| Formula | Functional | Nearest Ta neighbor distance in the transition-state geometry of the most favorable hop [angstrom] | Saddle-point height over the outermost atom of the clean surface, lowest-energy hopping path [angstrom] | Bader charge at the transition state of the lowest-barrier hop [e] | Unsigned Hirshfeld spin moment of the adatom in the transition state for the easiest hop [μB] |
|---|---|---|---|---|---|
| Cl adatom on bare TaC(100) | r2SCAN+rVV10 | 2.79 | 2.24 | -0.69 | 0.00 |